[LDA] Hf1 Mg2 Sc3 [#123], indium dopant on a magnesium site (In_{Mg}), 1-in-8 replacement (remark: doubtful: it includes the strain energy of another functional's geometry): substitution energy = -1.24 eV